DFT results

Crystal, Symmetry, System, Theory, Remark, Result
β-Si3N4(0001) with surface densities of 6.0 nm⁻² for NH2 and 6.0 nm⁻² for NH, -, "band of the torsion of CH3 bonded to C (one mode per cell) at the reacting site after the step N-H* + Mo(NtBu)2(NMe2)2 → N-Mo(NtBu)2(NMe2)* + HNMe2, 1.5 nm² supercell", rev-vdW-DF2, not checked against measurements; the product may have lower forms, IIR per cell (E ⊥ surface) 0.1 km/mol
"hydroxylated monoclinic HfO2(-111), with 2.3 terminal OH and 2.3 bridging OH per nm²", -, "band of the O-H stretch of OH bonded to Hf and Ru (one mode per cell) at the reacting site after the step O-H* + Ru(EtCp)(dmpd) → O-Ru(EtCp)* + Hdmpd (dmpd = 2,4-dimethylpentadienyl), 1.3 nm² cell", PBEsol, such values missed their lab check in r2SCAN+rVV10; the product may have lower forms, ν̃_harm 3718 cm⁻¹
two-dimensional MoS2 monolayer, -, "one impact of a neutral 25 eV C atom, θ = 0°, trajectory passing 1.44 Å from one outermost S and 1.89 Å from a second outermost S, substrate at 0 K, snapshot at the projectile's peak force", r²SCAN, "not checked against measurements; one trajectory, not a mean", potential energy referenced to the undisturbed surface and a distant projectile 1.86 eV
oxidation of the Si–C bond in Si(OH)F2-CH3 (a cluster model of a low-k organosilicate dielectric) by aqueous H2O2, -, "3 additional explicit water molecules, 1 M etchant, stepwise oxidation, alternative to the lowest pathway found", LC-ωPBE-D3(BJ)/SMD//B3LYP-D4, this method missed its lab check, "ΔG‡(25 °C, largest rise from reactants or any earlier minimum) 167.6 kJ mol⁻¹"
Nb2N, #162, "Ge diffusion via vacancies, Nb-site substitutional–vacancy pair, vacancy also on the Nb site", r²SCAN, -, Bader charge on Ge at the saddle point -0.41 e; m_Ge at the TS 0 μB; relaxation volume at the saddle point 0.4 Å3; nearest germanium-nitrogen distance at the transition state 2.12 Å; nearest germanium-niobium distance at the transition state 2.56 Å
"hydroxylated α-Al2O3(1-102), with 4.1 terminal OH and 4.1 bridging OH per nm², after adsorbing 6.6 HCl per nm²", -, surface unit cell of 1.22 nm², r2SCAN+rVV10, "a rebuilt layer, which a real surface needn't reach; the starting surface has a lower form", "⟨q_Bader⟩ before modification, lifted surface Al bonded to 3 added Cl 2.58 e; average Bader atomic charge after the modification, for lifted surface Al bonded to 3 of the added Cl 2.50 e"
"amorphous multicomponent oxide with In, Ga and Zn cations in a mole ratio of 2:1:3", -, "Zn atom (bonded to 5 O; 2.61 Å from the defect) at an O vacancy holding two H (charge +2; as one H on metal and a hydroxyl; the missing O was bonded to 3 In and 1 Zn; nearest metals In at 2.0 Å, Zn at 2.3 Å, In at 2.4 Å, In at 2.8 Å and Zn at 2.8 Å)", r²SCAN, such values missed their lab check; a learned potential made the glass, ⁶⁷Zn quadrupolar coupling constant C_Q 13.3 MHz; asymmetry ηQ of the quadrupole coupling tensor 0.65
near-interface O vacancy with 2 N substituting for 2 adjacent O in model 2 of a-SiO2 on a-InGaZnO4, -, "6.6 Å deep in a-InGaZnO4, measured from interface 1", HSE06, one site in one model; involves a charge at which two N have bonded as N2 or its anion; this method missed its lab check, "a_iso (14N, atom with the most spin, q = +3) 39.0 MHz"
neutral hydrolysis of the B–O bond of the borosilicate glass model cluster B(OH)2–OSi(OH)3 in water, -, "no explicit water beyond the model, etchant concentration 1 mol·L⁻¹, direct mechanism, no adduct formed", PBE0-D3(BJ)/SMD//B3LYP-D4, this method missed its lab check; the change with temperature is unreliable, per-bond log10 TST rate (rate in s⁻¹) in water alone at T = 80 °C -8.7; per-bond log10 TST rate (rate in s⁻¹) in water alone at T = 160 °C -5.7
"fluorinated β-Ga2O3(010), with 2.9 terminal F and 8.7 bridging F per nm²", -, "Cl atom (in Cl3Hf; bonded to Hf; one of 2 alike) of reacted HfCl4 (split into Cl3Hf (on F and Ga) and Cl (on Ga)), coverage 0.73 per nm²", r2SCAN ΔSCF on r2SCAN+rVV10 geometries, "its lab check passed, but had no case like this; the surface is metastable, as it has a lower form; other products may be lower", "Cl 2p3/2 binding energy (referenced to the vacuum level of the adsorbate-free surface, calibrated to one measured line) 205.11 eV"
"the aqueous cleavage of the Si-O bond of Si-OH at a corner of the cage Si4O6, whose other corners bear H (a cluster model of SiO2) by OH⁻", -, "3 further explicit waters, etchant at 1 mol/L, a second alternative to the lowest path found, associative path", LC-ωPBE-D3(BJ)/SMD//B3LYP-D4, this method missed its lab check, "ΔG‡(25 °C, largest rise from reactants or any earlier minimum) 66.2 kJ mol⁻¹"
gaseous Cr(CO)4(CNMe), -, name: tetracarbonyl(methyl isocyanide)chromium, r2SCAN-D4//ωB97X-D3(BJ), not checked against measurements; the double hybrid and the other functionals disagree, VEA 1.45 eV
an O vacancy holding one H in amorphous In-Sb oxide (In:Sb = 5:1), -, "mean over sites, Fermi level at the conduction band minimum, against ½O2 and ½H2", DD-PBE0, a learned potential made the glass; not checked against measurements, E_f (q = +1) 2.94 eV
"*HCOOH → *HCOO + *H on CH2CHCH2*-precovered Rh(211), 2.8 CH2CHCH2* nm⁻²", -, 1.07 nm² surface supercell, RPBE//rev-vdW-DF2, -, ETS − E(separately adsorbed products) 0.90 eV; difference in gas-referenced transition-state energy between the covered and clean surfaces (covered − clean) 0.50 eV
Ca-doped polar orthorhombic Hf0.25Zr0.75O2 (Pca2₁) with Ca on 3.12% of cation sites and charge-compensating vacancies on 1.56% of O sites, -, "cell relaxed to zero stress, single Zr24Hf7CaO63 SQS, all units switched together via the tetragonal structure", HSE06 on r2SCAN+rVV10 geometries, -, calculated bandgap energy (at the transition state) 5.41 eV
wurtzite AlN, #186, "Ca-for-Al substitution (Ca_{Al}), charge +1, spin 1, about Cs symmetry, nucleus: Al with 4 N at 1.85 to 1.91 Å, 1.91 Å from the atom with the most spin, mean of 2 alike", HSE06, the isotropic part lacks core polarization, a_iso(²⁷Al) -14.0 MHz; ²⁷Al anisotropic hyperfine constant b (A∥ = a + 2b) 0.41 MHz